Computed values

- amorphous Al2O3 network, one He atom, diffusion bottleneck in one simulation cell, ring of 5 Al + 5 O, center 1.58 Å from the nearest unperturbed host atom, closest contact d(He–Al) = 1.74 Å: transition-state theory on r2SCAN+rVV10 (remark: not checked against measurements; a learned potential made the glass; bonds of the glass change; uncertain by an order of magnitude or more; a real film may be far more permeable) log₁₀[P/(mol m⁻¹ s⁻¹ Pa⁻¹)] (that cell, dilute gas, 25 °C) -46.9, log₁₀[P/(mol m⁻¹ s⁻¹ Pa⁻¹)] (that cell, dilute gas, 200 °C) -34.4, log₁₀[P/(mol m⁻¹ s⁻¹ Pa⁻¹)] (that cell, dilute gas, 400 °C) -28.1
- phosphosilicate glass (P/Si molar ratio 0.125, simulated as Si32P4O74), one Kr atom: transition-state theory on rev-vdW-DF2 on r2SCAN+rVV10 geometries (remark: not checked against measurements; the glass is a bond-switching model; uncertain by an order of magnitude or more; a real film may be far more permeable; in some cells the gas only turns or shifts at the saddle, or counted from a lower form of the glass) log10 of the permeability coefficient in mol/(m·s·Pa) at infinite dilution and 25 °C, median over 5 simulation cells -41.4, log10 of the permeability coefficient in mol/(m·s·Pa) at infinite dilution and 200 °C, median over 5 simulation cells -31.4, log10 of the permeability coefficient in mol/(m·s·Pa) at infinite dilution and 400 °C, median over 5 simulation cells -26.3, log10 of the permeability coefficient in mol/(m·s·Pa) at infinite dilution and 900 °C, median over 5 simulation cells -21.1
- Si28B6P4O75 model of BPSG with three B and two P for every 14 Si, one CH4 molecule: transition-state theory on r2SCAN on r2SCAN+rVV10 geometries (remark: not checked against measurements; the glass is a bond-switching model; uncertain by an order of magnitude or more; a real film may be far more permeable; in some cells counted from a lower form of the glass, or the gas only turns or shifts at the saddle) log10 of the permeability coefficient in mol/(m·s·Pa) at infinite dilution and 25 °C, median over 5 simulation cells -43.4, log10 of the permeability coefficient in mol/(m·s·Pa) at infinite dilution and 200 °C, median over 5 simulation cells -32.9, log10 of the permeability coefficient in mol/(m·s·Pa) at infinite dilution and 400 °C, median over 5 simulation cells -27.5, log10 of the permeability coefficient in mol/(m·s·Pa) at infinite dilution and 900 °C, median over 5 simulation cells -21.9
- hydrogen-containing amorphous carbon (36 at.% H, cell formula C96H54), one HCl molecule: transition-state theory on r2SCAN on r2SCAN+rVV10 geometries (remark: not checked against measurements; the glass is a bond-switching model; may hold only below about 10^4 Pa; for the intact gas, which may also react with the glass; uncertain by an order of magnitude or more; a real film may be far more permeable; in some cells a lower path may be missing) log10 of the permeability coefficient in mol/(m·s·Pa) at infinite dilution and 25 °C, median over 5 simulation cells -58.9
- amorphous Si42C10O64 cell representing H-free SiOC with 9 at.% C, one HCl molecule: transition-state theory on rev-vdW-DF2 on r2SCAN+rVV10 geometries (remark: not checked against measurements; the glass is a bond-switching model; may hold only below about 10^4 Pa; for the intact gas, which may also react with the glass; uncertain by an order of magnitude or more; a real film may be far more permeable; in some cells the top is approximate, as no saddle converged) log10 of the permeability coefficient in mol/(m·s·Pa) at infinite dilution and 25 °C, median over 5 simulation cells -29.0
- a-SiC:H with 42 at.% H (modeled as Si40C44H60), one NO molecule: transition-state theory on r2SCAN on r2SCAN+rVV10 geometries (remark: not checked against measurements; the glass is a bond-switching model; the search can miss sites where the gas takes an electron or reacts; for the intact gas, which may also react with the glass; uncertain by an order of magnitude or more; a real film may be far more permeable; in some cells the gas is partly an ion, which semilocal DFT favours, or the barrier is only a lower bound for its path, or a lower path may be missing, or what the saddle joins is unconfirmed, or the top is approximate, as no saddle converged) log10 of the permeability coefficient in mol/(m·s·Pa) at infinite dilution and 25 °C, median over 5 simulation cells -42.8, log10 of the permeability coefficient in mol/(m·s·Pa) at infinite dilution and 200 °C, median over 5 simulation cells -32.9, log10 of the permeability coefficient in mol/(m·s·Pa) at infinite dilution and 400 °C, median over 5 simulation cells -27.8
- organosilicate glass (SiCOH) with 25% of its bridges as Si-CH2-Si (Si32C16O48H32 model), one NO molecule, at the diffusion bottleneck of one model cell, within a ring of 8 silicon, 2 carbon and 6 oxygen atoms, centred 1.35 Å from the nearest atom of the undistorted glass, with a closest contact of 2.33 Å between O and H: transition-state theory on r2SCAN+rVV10 (remark: not checked against measurements; the glass is a bond-switching model; the search can miss sites where the gas takes an electron or reacts; uncertain by an order of magnitude or more; a real film may be far more permeable) log₁₀[P/(mol m⁻¹ s⁻¹ Pa⁻¹)] (that cell, dilute gas, 25 °C) -21.2, log₁₀[P/(mol m⁻¹ s⁻¹ Pa⁻¹)] (that cell, dilute gas, 200 °C) -18.9, log₁₀[P/(mol m⁻¹ s⁻¹ Pa⁻¹)] (that cell, dilute gas, 400 °C) -17.7
- amorphous Ta2O5, one Ar atom, at one cell's bottleneck, in a ring of 5 Ta and 5 O atoms, centred 0.56 Å from the nearest atom of the undisturbed glass, closest contact Ar to O 2.55 Å: transition-state theory on r2SCAN+rVV10 (remark: not checked against measurements; a learned potential made the glass; bonds of the glass change; uncertain by an order of magnitude or more; a real film may be far more permeable) log₁₀[P/(mol m⁻¹ s⁻¹ Pa⁻¹)] (that cell, dilute gas, 25 °C) -64.3, log₁₀[P/(mol m⁻¹ s⁻¹ Pa⁻¹)] (that cell, dilute gas, 200 °C) -45.9, log₁₀[P/(mol m⁻¹ s⁻¹ Pa⁻¹)] (that cell, dilute gas, 400 °C) -36.6
- amorphous Al2SiO5 network, one H2O molecule, in the ring of 3 Al, 4 Si and 7 O forming one cell's limiting constriction, whose centre lies 1.45 Å from the nearest atom of the undistorted network, shortest contact 1.71 Å for H···O: transition-state theory on r2SCAN+rVV10 (remark: not checked against measurements; a learned potential made the glass; may hold only below about 10^-7 Pa; for the intact gas, which may also react with the glass; uncertain by an order of magnitude or more; a real film may be far more permeable) log₁₀[P/(mol m⁻¹ s⁻¹ Pa⁻¹)] (that cell, dilute gas, 25 °C) -35.5
- amorphous SiO2 with one OH group to six Si (modelled as Si36O75H6), one N2 molecule: transition-state theory on PBE0-D3(BJ) on r2SCAN+rVV10 geometries (remark: not checked against measurements; the glass is a bond-switching model; uncertain by an order of magnitude or more; a real film may be far more permeable; in some cells the top is approximate, as no saddle converged, or the barrier is only a lower bound for its path) log10 of the permeability coefficient in mol/(m·s·Pa) at infinite dilution and 25 °C, median over 5 simulation cells -29.8, log10 of the permeability coefficient in mol/(m·s·Pa) at infinite dilution and 200 °C, median over 5 simulation cells -24.2, log10 of the permeability coefficient in mol/(m·s·Pa) at infinite dilution and 400 °C, median over 5 simulation cells -21.3
- non-crystalline SiOₓ of composition x = 1.75 (Si40O70 cell), one Ar atom, closest guest–host pair Ar···O at 2.71 Å, in one cell's bottleneck, bounded by a ring of 7 Si plus 6 O and centred 2.44 Å from the nearest atom of the glass without the guest: transition-state theory on r2SCAN+rVV10 (remark: not checked against measurements; the glass is a bond-switching model; may hold only below about 10^5 Pa; uncertain by an order of magnitude or more; a real film may be far more permeable) log₁₀[P/(mol m⁻¹ s⁻¹ Pa⁻¹)] (that cell, dilute gas, 25 °C) -25.2
- amorphous HfSiO4 network, one Ar atom, in the ring of 3 Hf, 4 Si and 7 O forming one cell's limiting constriction, whose centre lies 1.96 Å from the nearest atom of the undistorted network, shortest contact 2.47 Å for Ar···O: transition-state theory on r2SCAN+rVV10 (remark: not checked against measurements; a learned potential made the glass; bonds of the glass change; uncertain by an order of magnitude or more; a real film may be far more permeable) log₁₀[P/(mol m⁻¹ s⁻¹ Pa⁻¹)] (that cell, dilute gas, 25 °C) -48.8, log₁₀[P/(mol m⁻¹ s⁻¹ Pa⁻¹)] (that cell, dilute gas, 200 °C) -36.0, log₁₀[P/(mol m⁻¹ s⁻¹ Pa⁻¹)] (that cell, dilute gas, 400 °C) -29.5, log₁₀[P/(mol m⁻¹ s⁻¹ Pa⁻¹)] (that cell, dilute gas, 900 °C) -22.9
- low-density amorphous form of SiO2, one Kr atom, closest guest–host pair Kr···O at 2.98 Å, in one cell's bottleneck, bounded by a ring of 9 Si plus 9 O and centred 2.76 Å from the nearest atom of the glass without the guest: transition-state theory on r2SCAN+rVV10 (remark: not checked against measurements; the glass is a bond-switching model; uncertain by an order of magnitude or more; a real film may be far more permeable) log₁₀[P/(mol m⁻¹ s⁻¹ Pa⁻¹)] (that cell, dilute gas, 200 °C) -14.8, log₁₀[P/(mol m⁻¹ s⁻¹ Pa⁻¹)] (that cell, dilute gas, 400 °C) -14.5, log₁₀[P/(mol m⁻¹ s⁻¹ Pa⁻¹)] (that cell, dilute gas, 900 °C) -14.2
- organosilicate glass (SiCOH) with two methyl groups to three Si (modelled as Si27C18O45H54), one H2O molecule: transition-state theory on r2SCAN on r2SCAN+rVV10 geometries (remark: not checked against measurements; the glass is a bond-switching model; may hold only below about 10^5 Pa; uncertain by an order of magnitude or more; a real film may be far more permeable; in some cells a lower path may be missing, or the top is approximate, as no saddle converged) log10 of the permeability coefficient in mol/(m·s·Pa) at infinite dilution and 25 °C, median over 5 simulation cells -15.7
- hydrogenated amorphous silicon carbonitride (SiCN:H) with 39% H (modelled as Si36N22C28H54), one HCl molecule: transition-state theory on r2SCAN on r2SCAN+rVV10 geometries (remark: not checked against measurements; the glass is a bond-switching model; may hold only below about 10^4 Pa; for the intact gas, which may also react with the glass; uncertain by an order of magnitude or more; a real film may be far more permeable; in some cells what the saddle joins is unconfirmed, or the top is approximate, as no saddle converged, or the gas reacts beyond the saddle, or one of the path's saddles is unconfirmed, so the barrier may be too low) log10 of the permeability coefficient in mol/(m·s·Pa) at infinite dilution and 25 °C, median over 5 simulation cells -31.5
- amorphous Ga2O3, one H2 molecule: transition-state theory on r2SCAN on r2SCAN+rVV10 geometries (remark: not checked against measurements; a learned potential made the glass; for the intact gas, which may also react with the glass; uncertain by an order of magnitude or more; a real film may be far more permeable) log10 of the permeability coefficient in mol/(m·s·Pa) at infinite dilution and 25 °C, median over 5 simulation cells -47.9, log10 of the permeability coefficient in mol/(m·s·Pa) at infinite dilution and 200 °C, median over 5 simulation cells -35.2, log10 of the permeability coefficient in mol/(m·s·Pa) at infinite dilution and 400 °C, median over 5 simulation cells -28.8